First-principles data

r2SCAN on r2SCAN+rVV10 geometries run on anatase TiO2(001) hydroxylated to 4.7 terminal OH groups/nm², Hf atom (in C8H25HfN4; bonded to 4 N, and to 2 O of the surface) of reacted Hf(NMe2)4 (turned into C8H25HfN4 (with H from the slab, on O and Ti)), coverage 0.78 per nm² (remark: the real surface's full reconstruction is left out; other products may be lower) finished: Hf Bader charge (ground state) = 2.44 e, q_Bader(Hf) with the core hole (hole charge included) = 2.45 e, increase in the adsorbate's Bader electron population with the core hole (an overestimate of the charge transfer) = 0.30
scalar-relativistic MP2 run on pair of neutral Ru and Ir atoms in vacuum, lowest electronic state found, relative to the separate atoms (remark: not checked against measurements; lacks spin-orbit coupling, which matters here; far from CCSD(T), as second order isn't enough) finished: interatomic potential energy U(r) at r = 1.5 Å = 13.01 eV, interatomic potential energy U(r) at r = 1.6 Å = 4.724 eV, interatomic potential energy U(r) at r = 1.8 Å = -2.232 eV
r2SCAN run on amorphous GaZnO_x (Ga/Zn = 1/1), O atom (bonded to 2 Ga and 1 Zn; to 2 Ga and 2 Zn without the defect; 3.83 Å from the defect) at interstitial H (charge -1; as a hydroxyl; nearest metals Ga at 2.2 Å, Ga at 2.4 Å, Zn at 2.4 Å, Zn at 2.6 Å and Zn at 2.7 Å) (remark: not checked against measurements; a learned potential made the glass; metals trap two of the electrons, and in HSE06 such forms are almost never as stable as charge +1; includes a lasting rearrangement of the glass; without the cell's charged background, about 0.2 eV higher per unit of positive charge; with the core hole its sign may differ) finished: O 1s binding energy shift in the initial-state approximation, relative to the O mean in the pristine film = 0.02 eV, initial-state oxygen 1s core-electron binding energy minus that of the same atom without the defect = -0.09 eV
transition-state theory on optB88-vdW//r2SCAN+rVV10 run on OH-terminated amorphous SiO2 (4.1 OH nm⁻²), reaction O-[C3H9Si]* + InMe3 → O-InMe2* + [C3H9Si]Me (InMe3 = trimethylindium) at a full inhibitor layer of (dimethylamino)trimethylsilane (bound by SiMe3(NMe2) + H* → SiC3H9* + C2H7N; 2.8 per nm²), less one molecule per cell,, 1.45 nm² cell, gas at 10 Pa (remark: not checked against measurements; one patch of a glass that a learned potential made; the slab has a lower form; with estimated vibrations) finished: log10 of the rate constant from the adsorbed state in s⁻¹ at 250 °C = -8.6
PBE0-D3(BJ)//ωB97X-D3(BJ) run on the gas-phase dissociative ionization e⁻ + ZnBr → Zn⁺ + Br + 2 e⁻ (remark: not checked against measurements) finished: minimum energy thermochemically required for the reaction at 0 K = 11.05 eV
r2SCAN run on InGaZnO4 in the amorphous phase, Zn atom (bonded to 4 O; 4.00 Å from the defect) at an O vacancy (charge 0; the missing O was bonded to 1 In, 1 Ga and 2 Zn; nearest metals In at 1.7 Å, Zn at 1.9 Å, Zn at 2.1 Å, Ga at 2.6 Å and In at 3.3 Å) (remark: not checked against measurements; a learned potential made the glass; with the core hole its sign may differ) finished: Zn 1s binding energy shift in the initial-state approximation, relative to the Zn mean in the pristine film = -0.03 eV, initial-state zinc 1s core-electron binding energy minus that of the same atom without the defect = 0.11 eV
ωB97X-D3(BJ) run on gaseous IrMe3⁺, doublet, cation of: trimethyliridium finished: zero-point vibrational energy (ZPVE) = 2.963 eV
LDA run on SnS monolayer (SnS structure type), at -1% biaxial strain, in a form with no polar shift, on the polar form's lattice (remark: not checked against measurements; it has no polar well) finished: ΔE vs. the polar structure = 0.03 meV per 4-atom cell
r2SCAN run on AlRu (space group Pm-3m), freestanding 0.78-nm-thick (111)-oriented thin film, 9 atomic layers, both faces Al-terminated, with 6.5 H atoms/nm² adsorbed in an ordered layer on the top face, 300 K, current along [10-1] (remark: not checked against measurements) finished: ballistic conductance per unit width for a Fermi level shift of -0.2 eV = 7.25 G₀/nm, ballistic conductance per unit width for a Fermi level shift of -0.1 eV = 6.50 G₀/nm, ballistic conductance per unit width for a Fermi level shift of +0.1 eV = 6.20 G₀/nm, ballistic conductance per unit width for a Fermi level shift of +0.2 eV = 6.44 G₀/nm
PBEsol run on Mo (space group Im-3m), solute Si on the (110) surface, unreconstructed, with the step along [1-11], on the vicinal (5 4 -1) surface with terraces 11.5 Å wide, one Si per 8.1 Å of step, with Si in place of a top-layer Mo atom at the step's foot (remark: converged only to about 0.04 eV) finished: WF shift vs. the pristine surface = -0.03 eV
optB88-vdW//rev-vdW-DF2 run on Nb3Cl7 (space group Cmce) (remark: not checked against measurements) finished: formation enthalpy = -1.52 eV/atom
scalar-relativistic r2SCAN run on pair of neutral Al and V atoms in vacuum, lowest electronic state found, classical scattering by the repulsive part of the potential, V striking Al at rest, by laboratory energy (remark: not checked against measurements) finished: nuclear stopping cross section at 289 eV = 404 eV Å², nuclear stopping cross section at 866 eV = 685 eV Å², nuclear stopping cross section at 2888 eV = 1010 eV Å², nuclear stopping cross section at 8664 eV = 1360 eV Å²